{"compound": "clean (10-10)-oriented GaN surface", "system": "O atom (in C2H3O2; bonded to C, and to Ga of the surface; one of 2 alike) of reacted acetic acid (split into C2H3O2 (on Ga) and H (on N)), coverage 1.01 per nm²", "method": "PBEsol ΔSCF on r2SCAN+rVV10 geometries", "remark": "not checked against measurements; other products may be lower", "ΔE_B(O 1s) relative to C-bonded O in AcOH gas [eV]": -0.69}